Computed values

[DFT (r2SCAN)] GdYCu2O4 in P-3m1: magnetic moment = 0.00 μB/atom